DFT results

diffusion of the interstitial B along the (101)[010] symmetric tilt grain boundary in θ-CuAl2 was studied in DFT-PBEsol (remark: not checked against measurements; a lower structure of the clean boundary exists), where its energy change on moving the defect from bulk CuAl2 to the boundary (negative if energetically favourable) equals -0.38 eV.
Within TASK on r2SCAN+rVV10 geometries, γ-InSe (R3m) with 3.12 at.% of the Se sublattice occupied by P (5.3×10^20 cm^-3) (bulk vdW solid, neutral dopant array, 3-fold In-coordinated site in the lower half of the layer (z), undoped-host lattice parameters from r2SCAN+rVV10, site point group 3m, SOC off) (remark: not checked against measurements; another form is close in energy, and other methods may prefer it) is found to have a depth of the Fermi level below the VBM (pristine host, same hole density, compensating jellium) of 0.324 eV.
Cl at the symmetric (11-24)[1-100] tilt GB in Ru (hcp) (1.55 at/nm² of solute) was studied in DFT-PBEsol (remark: the same calculation in r2SCAN missed its lab check), where its minimum segregation energy over all sites, relative to the most stable bulk Ru site (negative if bound) equals -1.93 eV.
An O atom (neighbours Ga at 1.85 Å (which has 4 O), Ga at 1.87 Å (4 O), In at 2.28 Å (6 O); 2.34 Å from the defect) at an O vacancy holding one H (charge +1; as H on metal; the missing O was bonded to 1 In and 2 Ga; nearest metals Ga at 1.9 Å, In at 2.3 Å, Ga at 2.5 Å, Ga at 2.8 Å and Ga at 3.5 Å) in amorphous ternary oxide containing indium and gallium in a mole ratio of 1 to 2 was studied in HSE06 on r2SCAN geometries (remark: such values missed their lab check; a learned potential made the glass), where its C_Q (e²qQ/h) of ¹⁷O equals 5.84 MHz and its ηQ equals 0.72.
Ta diffusion by exchange with a vacancy in Al1 Sc1 [Pm-3m] (replacing scandium, with a scandium-site vacancy as its partner) was studied in optB86b-vdW on r2SCAN geometries (remark: not checked against measurements; activation energies built on it missed their lab check), where its migration energy for three-dimensional diffusion equals 1.78 eV and its E_saddle,max (solute hops) − E_min (solute–vacancy pair) equals 1.78 eV.
gaseous Sc(allyl)3 (name: tris(allyl)scandium) was studied in ωB97M-V//ωB97X-D3(BJ), where its C(2p) character of the hole left by vertical ionisation equals 95 % and its root-mean-square radius of the orbital emptied on vertical ionisation equals 2.5 Å.
The etch step (*N)2(*NH)Ge(NH2) + HCl(g) → (*N)2(*NH)GeCl + NH3(g) (HCl replacing NH2; Ge in place of the reacting Si atom) on NH2/NH-terminated β-Si3N4(0001) (6.0 NH2/nm², 6.0 NH/nm²) (simulation cell of 1.50 nm²) was studied in transition-state theory on rev-vdW-DF2//r2SCAN+rVV10 (remark: r2SCAN+rVV10 missed its lab check on barriers; a higher saddle may lie on the way; the saddle covers only a later part of the step), where its log10 of the reaction rate per free site in s⁻¹ from the gas phase at 1 Torr and 250 °C equals -0.6 and its log10 of the reaction rate per free site in s⁻¹ from the gas phase at 1 Torr and 600 °C equals 0.7.
Within PBEsol ΔSCF on r2SCAN geometries, an added C atom (bonded to 6 Ti at 2.05 to 2.10 Å; 1.1 Å into the electrode from the electrode's outer plane that the polarization points towards) at C on N's site (1.1 Å into the electrode from the electrode's outer plane that the polarization points towards) in a stack of orthorhombic Hf0.5Zr0.5O2 capacitor with TiN(111) electrodes and an excess of 5.6 oxygen atoms per nm² (remark: atoms' shifts narrowly missed their lab check; one small model of the interface; the oxide has a head-to-head domain wall) is found to have a Fermi-level-referenced C 1s binding energy (calibrated with one measured line) of 282.79 eV.
An O atom (bonded to 1 Si at 1.60 Å and 1 Ga at 1.81 Å with an angle of 120°; 3.1 Å from the defect's centre; 1.0 Å into the amorphous SiO2 from the interface at the metal face (0001) of Al0.25Ga0.75N) at a Ga dangling bond (backed by three N) (charge -1; 0.2 Å into the Al0.25Ga0.75N from the interface at the metal face (0001) of Al0.25Ga0.75N) in a stack of SiO2/Al0.25Ga0.75N structure with polar interfaces was studied in PBEsol ΔSCF on HSE06 geometries (remark: atoms' shifts narrowly missed their lab check; one small model of the interface), where its defect-induced shift in the O 1s binding energy of the same atom equals -0.51 eV, its initial-state term of ΔEB(O 1s) relative to the same atom in the defect-free model equals -0.40 eV and its final-state component of the O 1s CLS vs. the same atom in the defect-free cell equals -0.11 eV.
interstitially incorporated Y in H-containing amorphous SiOCN (11% H) (charge state +3, EF at midgap, averaged over the lowest-energy site of each cell) was studied in PBEsol on r2SCAN geometries (remark: not checked against measurements; the glass is a bond-switching model; the glass settled further in some cells), where its E_sol vs. bulk Y equals 1.36 eV and its solution energy relative to a free Y atom equals -3.26 eV.
The band of the antisymmetric deformation of BH3 bonded to Si (the higher in wavenumber of 2 such; one mode per cell) at the reacting site after the step B2H6(g) → BH3* + BH3(g) (at two neighbouring top atoms (bare Si and bare Si)) on otherwise H-covered Si(111) (1.2 nm² cell) was studied in rev-vdW-DF2 (remark: the product may have lower forms), where its ν̃_harm equals 1084 cm^-1.
Within DFT-r2SCAN, the O-site F dopant in amorphous InGaZnO (In/Ga/Zn = 10/1/1) (defect charge +1, fluoride anion with one Zn–F bond of 2.00 Å and two In–F bonds of 2.21 and 2.45 Å) (remark: a learned potential made the glass) is found to have a highest local vibrational mode frequency of the defect (harmonic, frozen host) of 419 cm^-1 and a net Bader charge of that fluorine atom of -0.81 e.
the aqueous cleavage of the Si-N bond of SiF3-N(CH3)SiH3 (a cluster model of SiCN) by HF with H3O⁺ (3 further explicit waters, etchant at 1 mol/L, its parts already together, associative path) was studied in PBE0-D3(BJ)/SMD//B3LYP-D4 (remark: this method missed its lab check; no saddle was found, so a constrained structure stands in for it), where its free energy at 25 °C of the third activated complex (cleavage of the Si-N bond) with the separated reactants taken as zero equals 15.7 kJ mol⁻¹.
Within DFT-r2SCAN, an N vacancy near the interface of amorphous Al2O3 on amorphous Si3N4 (1.8 Å into the amorphous Si3N4 from interface 2, at a site bonded to 3 Si, Fermi level at the VBM of amorphous Si3N4, against N2 molecules) (remark: one site in one model; not checked against measurements) is found to have a formation energy of the defect with charge q = +3 of 1.25 eV, a formation energy of the defect with charge q = +2 of 1.88 eV, a formation energy of the defect with charge q = +1 of 1.83 eV, a formation energy of the defect with charge q = 0 of 3.94 eV and a formation energy of the defect with charge q = -1 of 6.29 eV.
Within BEEF-vdW on rev-vdW-DF2 geometries, an ordered monolayer of the aminosilane C12H29NSi (O-H* + R-SiMe2(NMe2) → O-SiMe2R* + HNMe2, R = octyl) on hydroxylated α-Al2O3(1-102), with 4.1 terminal OH and 4.1 bridging OH per nm² (2.74 molecules per nm², 2 per cell) (remark: not checked against measurements) is found to have an energy of reaction per attached molecule starting from the unfunctionalised substrate and the gas (negative if downhill) of -1.15 eV.
hexafluorobutadiene adsorbed on Ge(100)-(2×1), with one OH and one H on each dimer, and every OH on the same side of the row (coverage 0.78 per nm², reacted: C4HOF6 (with OH from the surface, on Ge)) was studied in HSE06-D3//r2SCAN+rVV10 (remark: not checked against measurements; other products may be lower), where its adsorption energy of the reacted state relative to the gas-phase molecule (negative if exothermic) equals -1.46 eV.
Within HSE06 at r2SCAN's lattice, a defect pair of La replacing Zr and the H interstitial in ordered Hf0.5Zr0.5O2 [Pc] (orthorhombic (polar), alternately stacked (001) planes of Hf and Zr, defect charge 0, C1 point symmetry) is found to have a H–O bond length at the defect of 0.969 Å and a H...O separation between the hydrogen of the defect and the closest acceptor it points towards of 1.911 Å.
Within DFT-r2SCAN, an O atom (bonded to 1 In, 1 Ga and 2 Zn; 3.18 Å from the defect) at an O vacancy with one H 4.6 Å away (charge +1; as H on metal; the missing O was bonded to 1 In and 3 Zn; the metals nearest to the vacant site are Zn at 1.9 Å, Zn at 2.3 Å, In at 2.6 Å, Zn at 2.9 Å and Ga at 3.2 Å) in amorphous InGaZnO4 (cooled at 270 K/ps) (remark: not checked against measurements; a learned potential made the glass; includes a lasting rearrangement of the glass; without the cell's charged background, about 0.2 eV higher per unit of positive charge; with the core hole its sign may differ) is found to have an initial-state O 1s binding energy relative to the average for oxygen in the defect-free film of 0.19 eV and an O 1s binding energy shift without final-state effects, relative to the same atom in the absence of the defect of -0.66 eV.
A defect pair of Ge replacing Al and Li replacing Al in Al1 N1 (charge 0, spin 1/2, about Cs symmetry, nucleus: Al with 4 N at 1.87 to 1.91 Å, 1.89 Å from the atom with the most spin, mean of 2 alike) was studied in DFT-HSE06 (remark: the isotropic part lacks core polarization), where its ²⁷Al principal hyperfine constant Aii (smallest in magnitude) equals -25.0 MHz, its intermediate-magnitude principal component of A(²⁷Al) equals -27.6 MHz and its largest-magnitude principal component of A(²⁷Al) equals -28.4 MHz.
the reactant complex of the gas-phase abstraction Ru(CH2CHCHCH2)(PhEt) + O → Ru(cyclo[C(CH2CH2)CHCHCHCHCH])(CH2CHCHCH2) + OH (triplet; PhEt: ethylbenzene) was studied in ωB97X-D3(BJ), where its length of the C–H bond that is cleaved in the reaction equals 1.10 Å, its Mayer bond index of the C-H bond that the reaction cleaves equals 0.96, its r(O–H) for the bond made in the reaction equals 2.80 Å and its MBO of the O–H bond that forms in the reaction equals 0.00.
Within DFT-HSE06, P on Ge's site with added H near the interface of pseudomorphic Si0.5Ge0.5 on Si(001) (z = 3.5 Å into Si0.5Ge0.5, with z = 0 at interface 1) (remark: one site in one model; the passivant doesn't stay bonded at the defect) is found to have a net magnetic moment (spin only) in charge state 0 of 0.00 μB.
Within HSE06 on r2SCAN geometries, an O atom (bonded to 1 In, 1 Ga and 1 Zn at 1.88 to 2.14 Å) in a-InGaZnO (In:Ga:Zn = 1:2:1) (quenched, defect-free, sample ID 6) (remark: such values missed their lab check; a learned potential made the glass) is found to have a C_Q (e²qQ/h) of ¹⁷O of 2.17 MHz.
A defect pair of N replacing O and the Li interstitial in α-quartz SiO2 (charge +1, spin 1/2, about C1 symmetry, nucleus: O with 2 Si at 1.60 to 1.62 Å, 2.67 Å from the atom with the most spin) was studied in r2SCAN on HSE06 geometries, where its ¹⁷O quadrupole coupling constant equals -5.02 MHz and its atomic spin population (Voronoi partitioning) equals 0.033 electrons.
Ni(CH3C(CH2)CH3) adsorbed on Al-terminated NiAl(100) was studied in rev-vdW-DF2, where its shortest Ni-Al distance (adsorbate Ni, surface Al) equals 2.30 Å, its shortest Ni-Ni bond length at the adsorbate/surface interface equals 2.67 Å, its shortest C-Al distance (adsorbate C, surface Al) equals 2.34 Å, its longest nickel-carbon bond length in the adsorbate equals 2.07 Å and its longest carbon-carbon bond length in the adsorbate equals 1.51 Å.